Calculated properties

When rhombohedral SnGeBi₂S₅ in R3m is calculated with r2SCAN+rVV10, the bulk modulus is 32 GPa.
When tetragonal KNa₄CuO₂Se in P4/mmm is calculated with evGW0@r2SCAN, the calculated smallest direct gap is 3.652 eV.
When ottemannite Sn₂S₃ in Pnma (-1% biaxial strain in the (001) plane) is calculated with LDA, the energy relative to the unstrained cell is 1.105 meV/atom and the mean in-plane stress, positive in tension is -0.830 GPa.
When monoclinic TaVPd₁₀ in C2/m (on the lattice of HfTaPd10) is calculated with r²SCAN, the net magnetic moment is 0.15 μB/atom.
When tetragonal Hf₂Ge in I4/mcm (-1% biaxial strain in the (001) plane) is calculated with PET-OMat-S (machine-learned potential), the volume is 19.2 Å³/atom.
When tetragonal Co₂PtPd in P4/mmm is calculated with r2SCAN+rVV10, the density of states within about 0.2 eV of the Fermi level is 0.777 states/eV per atom, the mean Fermi velocity is 3.892 10⁵ m/s, the spin polarisation near the Fermi level is -62.50 % and the largest spin moment on one atom is 2.198 μB.
When monoclinic Mg₃Hf₅ZrN₃ in Cm is calculated with OFR2 (remark: doubtful: it includes the strain energy of another functional's geometry), the energy of mixing from MgZr2N and MgHf2N in the C2/m structure is -0.972 meV/atom.
When CaLuNi2As2 in P-3m1 is calculated with r²SCAN, the resistivity times mean free path, ρλ (along c) is 1574 10⁻¹⁶ Ω m².